We ran scalar-relativistic CCSD(T) on the isolated neutral Ba–Pt diatomic system (lowest electronic state found, classical scattering by the repulsive part of the potential, by centre-of-mass energy) (remark: not checked against measurements; less sure, as one determinant describes the pair poorly) and found that its momentum-transfer cross section (at 1000 eV) is 2.28 Å² and its momentum-transfer cross section (at 3000 eV) is 1.28 Å².
When the gas-phase reaction ZrCl3(OSiH3) → ZrCl2(OSiH3) + Cl is calculated with a collision-limit estimate on PBE0-D3(BJ) (remark: not checked against measurements), the log10 of an upper bound on the high-pressure rate constant in s⁻¹ (200 °C) is -35.1, the log10 of an upper bound on the high-pressure rate constant in s⁻¹ (300 °C) is -25.8 and the log10 of an upper bound on the high-pressure rate constant in s⁻¹ (400 °C) is -19.3.
When Mo(C2H5)F2(ads) → MoF2(ads) + C2H5(ads) on Mo(110) is calculated with harmonic transition-state theory on RPBE//rev-vdW-DF2, the log10 of the forward rate constant in s⁻¹ (200 °C) is 6.4, the log10 of the forward rate constant in s⁻¹ (300 °C) is 7.5, the log10 of the forward rate constant in s⁻¹ (400 °C) is 8.2 and the log10 of the backward rate constant in s⁻¹ (300 °C, per site at unit coverages) is 4.4.
When the MoSi2(10-11) surface reaction MoOI2* → MoOI* + I* (hexagonal crystal structure, Si-terminated slab) is calculated with optB88-vdW//rev-vdW-DF2 (remark: this method puts whole depositions too far uphill; the surface itself rearranges), the reaction energy (each species adsorbed separately) is -0.05 eV.
We ran DFT-r2SCAN on Si_ad on Si-terminated C54-TiSi2(111) (ideal cut, with a the shortest axis and c the longest) (remark: not checked against measurements; another, rearranged cut of this plane is lower; the path runs obliquely to this direction) and found that its Vineyard attempt frequency (across [-110]) is 9.1 THz and its magnitude of the saddle's imaginary frequency (across [-110]) is 2.2 THz.
We ran r2SCAN-D4//ωB97X-D3(BJ) on the gas-phase dissociative ionization e⁻ + Mo(EtCp)2H → Mo(EtCp)2⁺ + H + 2 e⁻ (remark: not checked against measurements) and found that its thermochemical threshold energy at 0 K is 8.30 eV.
We ran optB88-vdW//rev-vdW-DF2 on the reaction Rh(cod)* + O* → Rh* + cyclo[CH(O)CH2CH2CHCHCH2CH2CH]* on Rh(211) (cod: 1,5-cyclooctadiene) (remark: the same calculation in rev-vdW-DF2 missed its lab check; the saddle has no imaginary mode on a rigid slab; the saddle is only one stage's, and another may be higher; DFT didn't follow the whole path) and found that its activation barrier from the separately adsorbed reactants is 2.67 eV.
We ran scalar-relativistic PBE0 on the isolated neutral Rb–Pd diatomic system (lowest electronic state found, relative to the separate atoms) (remark: not checked against measurements) and found that its interaction energy (0.7 Å apart) is 839.6 eV, its interaction energy (0.8 Å apart) is 514.6 eV, its interaction energy (0.9 Å apart) is 312.7 eV, its interaction energy (1 Å apart) is 191.1 eV, its interaction energy (1.1 Å apart) is 118.7 eV and its interaction energy (1.2 Å apart) is 74.78 eV.
When a rutile TiO2/ZrO2 (100) superlattice (2 and 2 cation planes in turn, stress-free, space group Pc) is calculated with r2SCAN+rVV10 (remark: not checked against measurements), the share of O in the valence band edge is 0.99, the share of Ti in the conduction band edge is 0.90 and the share of O in the conduction band edge is 0.06.
We ran B2GP-PLYP-D3(BJ)//ωB97X-D3(BJ) on the gas-phase ion-pair formation e⁻ + n-C3F7OCH3 → CF3CF2CF2OCH2⁺ + H⁻ + e⁻ (parent molecule: heptafluoropropyl methyl ether) (remark: not checked against measurements) and found that its thermochemical threshold energy at 0 K is 11.73 eV.
We ran one-shot HSE06 on r2SCAN+rVV10 orbitals and geometries on a free-standing (101) film of 8 cation layers cut from polar orthorhombic (Pca21) ZrO2 (polar axis c, with 3 H2O taken up on each face and 1 × (H⁺ taken off on the positive face and H⁺ added on the negative face) per 37 Å² cell) (remark: not checked against measurements; sensitive to the arrangement of H; the k-mesh can miss a band edge) and found that its ionisation energy (polarization's positive face) is 6.28 eV, its ionisation energy (polarization's negative face) is 6.53 eV, its electron affinity (polarization's positive face) is 0.89 eV, its electron affinity (polarization's negative face) is 1.14 eV and its calculated band gap (counting any surface states) is 5.39 eV.
When As in place of one Co atom in the top plane of the ferromagnetic Co(0001) surface is calculated with rev-vdW-DF2, the height of As above the clean surface's top atoms is 0.26 Å, the displacement of As from the lattice site is 0.26 Å, the distance from As to the nearest Co is 2.52 Å, the Bader charge of As is -0.34 e, the change in the slab's magnetic moment is -2.2 μB and the largest displacement of a host atom is 0.04 Å.
When an In atom (neighbours O at 2.00, 2.05, 2.13 and 2.18 Å; nearest metal Zn at 3.15 Å; 2.49 Å from the defect) at an O vacancy (charge +1; the missing O was bonded to 1 In and 3 Zn; nearest metals Zn at 1.5 Å, Zn at 2.1 Å, In at 2.5 Å, Zn at 3.5 Å and Ga at 3.6 Å) in a-InGaZnO (In:Ga:Zn = 2:1:2) is calculated with DFT-r2SCAN (remark: a learned potential made the glass; it may ionize in a larger cell; this form is never the stable one in HSE06), the net s spin on the atom (in its PAW sphere) is 0.012 electrons, the net p spin on the atom (in its PAW sphere) is 0.012 electrons and the net d spin on the atom (in its PAW sphere) is 0.006 electrons.
When the reaction N-MoCl4* + NH3 → N-MoCl3(NH2)* + HCl (co-reactant's ligand exchange; following N-H* + MoCl5 → N-MoCl4* + HCl; the grafted Mo is bonded to one N of the surface; one surface proton has also moved) on β-Si3N4(0001) with 6.0 NH2 and 6.0 NH per nm² (1.50 nm² cell) is calculated with transition-state theory on ωB97M-V//r2SCAN+rVV10 (remark: r2SCAN+rVV10 missed its lab check on barriers; the products lie above the transition state), the log10 of the rate constant of crossing the barrier in s⁻¹ (from the adsorbed state, 400 °C) is 4.2.
We ran DFT-r2SCAN on a Na_i center in alpha-quartz silica (net spin 0 μB at charge +1 and 1 μB at charge 0) (remark: one charge is never the lowest (negative U); such values missed their lab check) and found that its relaxation energy (charge +1, from the geometry of charge 0) is 3.28 eV.
When a vacancy of O in hexagonal La2O3 [P-3m1] (on the O site with 6 La neighbours at a mean 2.73 Å, net spin 1 μB at charge +1 and 0 μB at charge 0) is calculated with DFT-r2SCAN (remark: such values missed their lab check), the relaxation energy (charge +1, from the geometry of charge 0) is 0.59 eV, the Huang Rhys factor (charge +1, from the geometry of charge 0) is 16, the effective phonon energy (charge +1, along the +1/0 configuration coordinate) is 25 meV, the relaxation energy (charge 0, from the geometry of charge +1) is 0.58 eV, the Huang Rhys factor (charge 0, from the geometry of charge +1) is 16 and the effective phonon energy (charge 0, along the +1/0 configuration coordinate) is 25 meV.
We ran DFT-r2SCAN on a Ga atom (bonded to 5 O at 1.93 to 1.97 Å) in non-crystalline InGaZnO4 (defect-free, quenched sample 4) (remark: such values missed their lab check; a learned potential made the glass) and found that its quadrupole coupling C_Q of ⁷¹Ga is 16.6 MHz and its field-gradient asymmetry η is 0.25.
We ran DFT-r2SCAN on S-for-Ru substitution at the CSL interface of RuAl(110) and TiN(111) (N-terminated) (one solute atom per 1.64 nm², matched at 13:21 surface cells, rotated by 11.3°, TiN strained by 1.7% and -1.2%) (remark: this method missed its lab check; an idealized interface, with no sites tried inside the TiN; the host has moments that may be an artifact) and found that its Rice-Wang change in the work of separation per solute atom (negative if embrittling) (solute on the RuAl fracture surface) is -1.22 eV and its change in the work of separation per area (solute on the RuAl fracture surface) is -0.12 J/m².
When MnP-type PdSi(010) with one H adatom per surface cell (137 Å² surface cell) is calculated with PBEsol + Boltzmann transport (remark: the same calculation in r2SCAN missed its lab check on pure metals), the diffuseness 1 - p of electron scattering (share of drift momentum lost, 0 if specular) is 0.624, the added resistivity times thickness per surface of a thick film (averaged over current directions) is 14.58 μΩ cm nm, the added resistivity times thickness per surface of a thick film (current along [100]) is 11.47 μΩ cm nm, the added resistivity times thickness per surface of a thick film (current along [001]) is 17.69 μΩ cm nm, the diffuse-scattering cross-section per defect is 25.5 Å² and the rise in resistivity times thickness over the clean surface's, scaled to one defect per nm² is 5.96 μΩ cm nm.
When a W atom (bonded to 1 O at 1.85 Å and 7 W at 2.62 to 3.23 Å; 3.1 Å from the defect's centre; in the electrode's outer plane that the polarization points away from) at F on O's site (1.9 Å into the orthorhombic Hf0.5Zr0.5O2 from the electrode's outer plane that the polarization points away from) in a stack of orthorhombic Hf0.5Zr0.5O2 between W(001) electrodes with 6.0 more O per nm² is calculated with PBEsol ΔSCF on r2SCAN geometries (remark: atoms' shifts narrowly missed their lab check; one small model of the interface; the stack has a lower, rebuilt form), the core-level W 4f7/2 binding energy (from the Fermi level, calibrated to one measured line) is 31.23 eV, the core-level W 4f binding-energy shift (relative to the mean line inside the electrode without the defect) is 0.18 eV, the initial-state part of the W 4f shift (relative to the mean line inside the electrode without the defect) is 0.29 eV and the final-state (screening) part of the W 4f shift (relative to the mean line inside the electrode without the defect) is -0.11 eV.
When cubic Re1 Ti1 [#221] ((111) top surface, current in that plane and perpendicular to [10-1], single crystal with fully diffuse surfaces) is calculated with r2SCAN + a Boltzmann size-effect model (remark: not checked against measurements; its bulk resistivity comes from a calculation that missed its lab check), the thin-film resistivity at 295 K (5 nm thick) is 12.7 μΩ cm, the thin-film resistivity at 295 K (10 nm thick) is 9.73 μΩ cm and the thin-film resistivity at 295 K (20 nm thick) is 8.12 μΩ cm.
We ran r2SCAN+rVV10 on Sc-doped Pbcn Hf0.5Zr0.5O2 (6.25 cat.% Sc) with compensating O vacancies on 1.56% of O sites (clamped to the polar phase's (001) plane at -2% biaxial strain, in its own lowest orientation, one quasi-random Hf15Zr15Sc2O63 cell) and found that its effective coordination number of O is 2.9 and its mean bond length of O is 2.078 Å.
When a Si_i center in cubic carbon [#227] (neutral, 2 unpaired electrons) is calculated with DFT-r2SCAN, the distance from Si to C (the nearest C) is 1.68 Å, the stretching force constant between Si and C (the nearest C) is 29.2 eV/Å², the distance from Si to C (the 2nd to 3rd nearest C) is 1.72 Å, the stretching force constant between Si and C (the 2nd to 3rd nearest C) is 28.8 eV/Å², the distance from Si to C (the 4th nearest C) is 1.73 Å and the stretching force constant between Si and C (the 4th nearest C) is 26.6 eV/Å².
We ran DFT (LDA) on a rutile TiO2/SiO2 (100) superlattice (3 and 1 cation planes in turn, stress-free, space group P2/m, the ideal rutile cell's axes, single domain at 0 K and fixed strain) (remark: the same calculation in r2SCAN+rVV10 missed its lab check; undoped rutile TiO2 comes out much too soft) and found that its permittivity between fields of ±1 MV/cm (normal to the layers) is 42.5, its polarization induced by 1 MV/cm (normal to the layers) is 3.67 μC/cm² and its energy density stored at 1 MV/cm (normal to the layers) is 1.83 J/cm³.
When C-alloyed polar Pca2₁ Hf0.5Zr0.5O2 with C on 3.12% of cation sites (stress-free, one quasi-random Zr16Hf15CO64 cell, uniform polarization reversal through the tetragonal structure) is calculated with r2SCAN+rVV10 (remark: the tetragonal structure is distorted), the volume per cation site (at the transition state) is 33.48 Å³ and the calculated band gap (at the transition state) is 4.65 eV.
When a surface O atom (bonded to 3 Hf, and to Hf of the adsorbate; 1.4 Å below the adsorbate-free surface's top heavy atom) beside the adsorbed product of the step O-H* + HfBr4 → O-HfBr3* + HBr on surface-hydroxylated m-HfO2(-111) (2.3 OH_t and 2.3 OH_br per nm²) (coverage 0.76 per nm²) is calculated with PBEsol ΔSCF on r2SCAN+rVV10 geometries (remark: its lab check passed, but had no case like this; the product may have lower forms), the core-level O 1s binding energy (from the vacuum level of the adsorbate-free surface, calibrated to one measured line) is 535.29 eV and the core-level O 1s binding-energy shift (relative to the substrate's own line) is -0.06 eV.
We ran ωB97X-D3(BJ) on gaseous HfS2⁻ (doublet, anion of: hafnium disulfide) and found that its Hf-S distance (center to ligand) is 2.263 Å and its S-Hf-S angle is 124 degrees.
We ran PBE0-D3(BJ) on the gas-phase reaction MgCp(SH) → MgCp + SH (remark: not checked against measurements) and found that its bond dissociation enthalpy at 298 K is 346.6 kJ/mol and its reaction entropy at 298 K and 1 bar is 115 J/(mol K).
When a Br atom (bonded to H, and to Ru of the surface) of intact adsorbed HBr on bare Ru(0001) (coverage 0.99 per nm²) is calculated with r2SCAN on r2SCAN+rVV10 geometries (remark: at best metastable, as a reacted form is lower), the Bader charge of Br (ground state) is -0.10 e, the Bader charge of Br (with the core hole, counting its charge) is 0.22 e and the adsorbate's gain of Bader electrons with the core hole (which overstates the charge transfer) is 0.67.
We ran LC-ωPBE-D3(BJ)/SMD//B3LYP-D4 on the aqueous reaction HCl + SiF2(OSiH3)2 → SiF2Cl(OSiH3) + SiH3(OH) (undissociated molecules at 1 mol/L in pure water, no explicit solvent) (remark: checked against only a few measurements) and found that its Gibbs energy of reaction at 25 °C is 30.9 kJ/mol.
We ran r2SCAN-D4//ωB97X-D3(BJ) on the gas-phase dissociative ionization e⁻ + InCl2(dmae) → InCl(dmae) + Cl⁺ + 2 e⁻ (dmae: 2-dimethylaminoethoxo) (remark: not checked against measurements) and found that its thermochemical threshold energy at 0 K is 16.99 eV.
When the dissociation step *CCCCC → *CCCC + *C on the (111) facet of NiSi terminated by both Ni and Si is calculated with harmonic transition-state theory on RPBE//rev-vdW-DF2 (remark: the surface itself rearranges), the log10 of the forward rate constant in s⁻¹ (200 °C) is -7.0, the log10 of the forward rate constant in s⁻¹ (300 °C) is -3.4, the log10 of the forward rate constant in s⁻¹ (400 °C) is -0.8 and the log10 of the backward rate constant in s⁻¹ (300 °C, per site at unit coverages) is -3.4.